First-principles data

According to r2SCAN meta-GGA, Mg7Si2O8(OH)6 phase A has a single-axis rms displacement u_rms (Mg, 298 K) of 0.075 Å, a single-axis rms displacement u_rms (H, 298 K) of 0.142 Å, a single-axis rms displacement u_rms (Si, 298 K) of 0.060 Å and a single-axis rms displacement u_rms (O, 298 K) of 0.077 Å.
According to r2SCAN meta-GGA, rhombohedral TlZr2(PO4)3 [R-3c] has a single-axis rms displacement u_rms (Tl, 298 K) of 0.202 Å, a single-axis rms displacement u_rms (Zr, 298 K) of 0.066 Å, a single-axis rms displacement u_rms (P, 298 K) of 0.073 Å and a single-axis rms displacement u_rms (O, 298 K) of 0.117 Å.
According to r2SCAN meta-GGA, orthorhombic TlTaWO6 [Ima2] has a single-axis rms displacement u_rms (Tl, 298 K) of 0.235 Å, a single-axis rms displacement u_rms (Ta, 298 K) of 0.075 Å, a single-axis rms displacement u_rms (W, 298 K) of 0.070 Å and a single-axis rms displacement u_rms (O, 298 K) of 0.092 Å.
According to r2SCAN meta-GGA, ZrTiN2 [R-3m] has a single-axis rms displacement u_rms (Zr, 298 K) of 0.054 Å, a single-axis rms displacement u_rms (Ti, 298 K) of 0.063 Å and a single-axis rms displacement u_rms (N, 298 K) of 0.060 Å.
At the r2SCAN+rVV10 level, MgZnTe2 [P3m1] shows a single-axis rms displacement u_rms (Mg, 298 K) of 0.137 Å, a single-axis rms displacement u_rms (Zn, 298 K) of 0.133 Å and a single-axis rms displacement u_rms (Te, 298 K) of 0.119 Å.
At the r2SCAN meta-GGA level, rhombohedral Gd6IrO12 [R-3] shows a single-axis rms displacement u_rms (Gd, 298 K) of 0.067 Å, a single-axis rms displacement u_rms (Ir, 298 K) of 0.054 Å and a single-axis rms displacement u_rms (O, 298 K) of 0.080 Å.
According to r2SCAN meta-GGA, monoclinic NdHo3S6 [P2_1/m] has a single-axis rms displacement u_rms (Nd, 298 K) of 0.081 Å, a single-axis rms displacement u_rms (Ho, 298 K) of 0.084 Å and a single-axis rms displacement u_rms (S, 298 K) of 0.086 Å.
According to r2SCAN meta-GGA, Ni3Ti-type TiPt3 has a single-axis rms displacement u_rms (Ti, 298 K) of 0.069 Å and a single-axis rms displacement u_rms (Pt, 298 K) of 0.063 Å.
At the r2SCAN meta-GGA level, rhombohedral KLi3B4O8 [R-3] shows a single-axis rms displacement u_rms (K, 298 K) of 0.123 Å, a single-axis rms displacement u_rms (Li, 298 K) of 0.118 Å, a single-axis rms displacement u_rms (B, 298 K) of 0.079 Å and a single-axis rms displacement u_rms (O, 298 K) of 0.089 Å.
According to r2SCAN meta-GGA, tetragonal ScFeC2 [P4/nmm] has a single-axis rms displacement u_rms (Sc, 298 K) of 0.064 Å, a single-axis rms displacement u_rms (Fe, 298 K) of 0.066 Å and a single-axis rms displacement u_rms (C, 298 K) of 0.073 Å.
According to r2SCAN+U, CaV2O5 [Pmmn] has a single-axis rms displacement u_rms (Ca, 298 K) of 0.084 Å, a single-axis rms displacement u_rms (V, 298 K) of 0.067 Å and a single-axis rms displacement u_rms (O, 298 K) of 0.089 Å.
At the r2SCAN meta-GGA level, orthorhombic Li2CdGeO4 [Pmn2_1] shows a single-axis rms displacement u_rms (Li, 298 K) of 0.107 Å, a single-axis rms displacement u_rms (Cd, 298 K) of 0.100 Å, a single-axis rms displacement u_rms (Ge, 298 K) of 0.076 Å and a single-axis rms displacement u_rms (O, 298 K) of 0.092 Å.
At the r2SCAN+rVV10 level, rhombohedral NaBa3TaS6 [R-3c] shows a single-axis rms displacement u_rms (Na, 298 K) of 0.134 Å, a single-axis rms displacement u_rms (Ba, 298 K) of 0.101 Å, a single-axis rms displacement u_rms (Ta, 298 K) of 0.089 Å and a single-axis rms displacement u_rms (S, 298 K) of 0.099 Å.
According to r2SCAN meta-GGA, orthorhombic La4O4Se3 [Amm2] has a single-axis rms displacement u_rms (La, 298 K) of 0.077 Å, a single-axis rms displacement u_rms (O, 298 K) of 0.088 Å and a single-axis rms displacement u_rms (Se, 298 K) of 0.106 Å.
At the r2SCAN meta-GGA level, CaMg2TeO6 [R3] shows a single-axis rms displacement u_rms (Ca, 298 K) of 0.077 Å, a single-axis rms displacement u_rms (Mg, 298 K) of 0.077 Å, a single-axis rms displacement u_rms (Te, 298 K) of 0.055 Å and a single-axis rms displacement u_rms (O, 298 K) of 0.078 Å.
According to r2SCAN meta-GGA, tetragonal Pd21Ge8 [I4_1/a] has a single-axis rms displacement u_rms (Pd, 298 K) of 0.098 Å and a single-axis rms displacement u_rms (Ge, 298 K) of 0.093 Å.
According to r2SCAN meta-GGA, rhombohedral Gd3InO6 [R-3] has a single-axis rms displacement u_rms (Gd, 298 K) of 0.066 Å, a single-axis rms displacement u_rms (In, 298 K) of 0.066 Å and a single-axis rms displacement u_rms (O, 298 K) of 0.081 Å.
According to r2SCAN+U, Ba3NiRu2O9 [P63/mmc] has a single-axis rms displacement u_rms (Ba, 298 K) of 0.082 Å, a single-axis rms displacement u_rms (Ni, 298 K) of 0.068 Å, a single-axis rms displacement u_rms (Ru, 298 K) of 0.059 Å and a single-axis rms displacement u_rms (O, 298 K) of 0.088 Å.
According to r2SCAN+rVV10, AgAlSe2 [P-4m2] has a single-axis rms displacement u_rms (Ag, 298 K) of 0.197 Å, a single-axis rms displacement u_rms (Al, 298 K) of 0.121 Å and a single-axis rms displacement u_rms (Se, 298 K) of 0.131 Å.
According to r2SCAN meta-GGA, hexagonal NaBa4Ru3O12 [P6_3mc] has a single-axis rms displacement u_rms (Na, 298 K) of 0.081 Å, a single-axis rms displacement u_rms (Ba, 298 K) of 0.090 Å, a single-axis rms displacement u_rms (Ru, 298 K) of 0.062 Å and a single-axis rms displacement u_rms (O, 298 K) of 0.096 Å.
At the r2SCAN+U level, AgCoInF6 [P-31c] shows a single-axis rms displacement u_rms (Ag, 298 K) of 0.130 Å, a single-axis rms displacement u_rms (Co, 298 K) of 0.122 Å, a single-axis rms displacement u_rms (In, 298 K) of 0.118 Å and a single-axis rms displacement u_rms (F, 298 K) of 0.149 Å.
According to r2SCAN meta-GGA, A15 Mo3Ga has a single-axis rms displacement u_rms (Mo, 298 K) of 0.053 Å and a single-axis rms displacement u_rms (Ga, 298 K) of 0.062 Å.
According to r2SCAN meta-GGA, hexagonal NbS [P-6m2] has a single-axis rms displacement u_rms (Nb, 298 K) of 0.059 Å and a single-axis rms displacement u_rms (S, 298 K) of 0.062 Å.
At the r2SCAN meta-GGA level, TaO2 [Pbca] shows a single-axis rms displacement u_rms (Ta, 298 K) of 0.053 Å and a single-axis rms displacement u_rms (O, 298 K) of 0.072 Å.
At the r2SCAN+rVV10 level, tetragonal Ag2GaAlSe4 [I-4] shows a single-axis rms displacement u_rms (Ag, 298 K) of 0.188 Å, a single-axis rms displacement u_rms (Ga, 298 K) of 0.117 Å, a single-axis rms displacement u_rms (Al, 298 K) of 0.115 Å and a single-axis rms displacement u_rms (Se, 298 K) of 0.129 Å.
According to r2SCAN meta-GGA, orthorhombic Zn2GaTaN4 [Pmn2_1] has a single-axis rms displacement u_rms (Zn, 298 K) of 0.076 Å, a single-axis rms displacement u_rms (Ga, 298 K) of 0.065 Å, a single-axis rms displacement u_rms (Ta, 298 K) of 0.057 Å and a single-axis rms displacement u_rms (N, 298 K) of 0.071 Å.
According to r2SCAN meta-GGA, orthorhombic Sr2LaCu2GaO7 [Ima2] has a single-axis rms displacement u_rms (Sr, 298 K) of 0.088 Å, a single-axis rms displacement u_rms (La, 298 K) of 0.067 Å, a single-axis rms displacement u_rms (Cu, 298 K) of 0.072 Å, a single-axis rms displacement u_rms (Ga, 298 K) of 0.073 Å and a single-axis rms displacement u_rms (O, 298 K) of 0.091 Å.
According to r2SCAN meta-GGA, NiCu2Zn [P4/mmm] has a single-axis rms displacement u_rms (Ni, 298 K) of 0.075 Å, a single-axis rms displacement u_rms (Cu, 298 K) of 0.076 Å and a single-axis rms displacement u_rms (Zn, 298 K) of 0.075 Å.
According to r2SCAN meta-GGA, tetragonal LiCu2SbS4 [I-42m] has a single-axis rms displacement u_rms (Li, 298 K) of 0.144 Å, a single-axis rms displacement u_rms (Cu, 298 K) of 0.135 Å, a single-axis rms displacement u_rms (Sb, 298 K) of 0.096 Å and a single-axis rms displacement u_rms (S, 298 K) of 0.109 Å.
According to r2SCAN+rVV10, monoclinic AgCd2InS4 [Cm] has a single-axis rms displacement u_rms (Ag, 298 K) of 0.214 Å, a single-axis rms displacement u_rms (Cd, 298 K) of 0.155 Å, a single-axis rms displacement u_rms (In, 298 K) of 0.135 Å and a single-axis rms displacement u_rms (S, 298 K) of 0.144 Å.
According to r2SCAN meta-GGA, tetragonal OsGa3 [P4_2/mnm] has a single-axis rms displacement u_rms (Os, 298 K) of 0.053 Å and a single-axis rms displacement u_rms (Ga, 298 K) of 0.087 Å.
At the r2SCAN+U level, monoclinic Ca2AlVO5 [Cm] shows a single-axis rms displacement u_rms (Ca, 298 K) of 0.083 Å, a single-axis rms displacement u_rms (Al, 298 K) of 0.064 Å, a single-axis rms displacement u_rms (V, 298 K) of 0.060 Å and a single-axis rms displacement u_rms (O, 298 K) of 0.084 Å.